Computed values

crystal & system & method & remark & free-surface segregation energy from a substitutional site in bulk Cu (negative if bound) (solute at its most stable site on either fracture surface) [eV] \\
\hline
Ag at the Σ9 (111)/(-1-15)[1-10] asymmetric tilt grain boundary in fcc Cu & one solute atom per 1.00 nm² & DFT-r2SCAN & not checked against measurements & -0.77 \\